{"compound": "ordered Hf0.75Ti0.25SeTe", "system": "two-dimensional structure, in the Hf3ZrSe4Te4 lattice", "method": "PBE", "remark": "doubtful", "vacuum work function [eV]": 4.88}
{"compound": "CdZnSe2", "space_group": "P3m1", "method": "PBEsol", "cell length a [Å]": 4.126, "lattice parameter c [Å]": 6.838, "density ρ [g/cm³]": 5.531, "average nearest-neighbor distance ⟨dNN⟩ [Å]": 2.492, "shortest interatomic distance involving Cd [Å]": 2.598}
{"compound": "titanium dioxide", "space_group": "P3221, trigonal", "system": "(11-20) in-plane biaxial strain of -1.2%", "expt.": "unstrained TiO2 (phase not stated): refractive index = 2.58; unstrained TiO2 (rutile, P42/mnm): electronic permittivity = 7.37 (weighted mean over directions)", "method": "PBEsol", "lowest ω_opt(Γ) (< 0 if imaginary) [1/cm]": 68.53, "average high-frequency dielectric constant": 3.706, "long-wavelength index of refraction (isotropic average)": 1.925}
{"compound": "FeRh2Pd", "space_group": "P4mm, tetragonal", "system": "in the FeCo2Pd lattice", "method": "PBE", "DOS near EF (about ±0.2 eV) [states/eV per atom]": 1.226, "average electron speed at the Fermi level [10⁵ m/s]": 3.195, "spin polarization near the Fermi level [%]": -4.33, "largest single-site spin moment (m_max) [μ_B]": 2.565, "intraband plasma frequency ωp (isotropic average) [eV]": 6.232, "ħω_p,ab [eV]": 6.786}
{"compound": "wurtzite AlAs", "space_group": "P63mc", "expt.": "AlAs (F-43m): formation enthalpy = -116.3 kJ/mol (298.15 K)", "method": "PET-MAD-S 1.6+D3(BJ) (machine-learned potential)", "formation energy per atom [eV atom⁻¹]": -0.59}
{"compound": "Fe2Co3Pd3", "space_group": "P-4m2", "method": "EAM (force field)", "bulk modulus B0 [GPa]": 177}
{"compound": "InSbSe2", "space_group": "P3m1, trigonal", "method": "AM05", "orientationally averaged effective hole mass (harmonic average) [m₀]": 0.388}
{"compound": "GaBP2", "space_group": "P-4m2, tetragonal", "method": "LDA", "volume [Å3/atom]": 15.4}
{"compound": "Si5C", "space_group": "I-4m2, tetragonal", "system": "under uniaxial strain of -1% in the [001] direction", "method": "optB88-vdW", "volume [Å3/atom]": 16.6}
{"compound": "NiPtAg6Cu8", "space_group": "Pm", "method": "PBEsol", "volume [Å3/atom]": 13.6}
{"compound": "CuAlTe2", "system": "sheet, +6% uniaxial strain in its plane, at right angles to a shortest lattice vector, other dimensions held", "method": "PBEsol", "calculated energy gap [eV]": 0.46}
{"compound": "RuNi3Si8", "space_group": "C2/m", "method": "PBE", "calculated energy gap [eV]": 0.00}
{"compound": "K2CrF4", "space_group": "Fmmm, orthorhombic", "method": "PBEsol", "remark": "not the ground state", "largest single-site spin moment (m_max) [μ_B]": 3.563}
{"compound": "ordered Ta0.4Nb0.6C", "space_group": "R-3m, rhombohedral", "method": "PET-OMAD-S (machine-learned potential)", "volume [Å3/atom]": 11.0}
{"compound": "Ca2MgH4Sb2O10", "space_group": "P-1, triclinic", "method": "HSE06@PBE", "calculated energy gap [eV]": 4.53}
{"compound": "ordered Mg0.5Cd0.5Te", "space_group": "P4/mmm, tetragonal", "system": "uniaxial [001] strain of -1.5%, laterally clamped", "method": "PET-OMAD-S (machine-learned potential)", "lowest ω_opt(Γ) (< 0 if imaginary) [1/cm]": 20.14}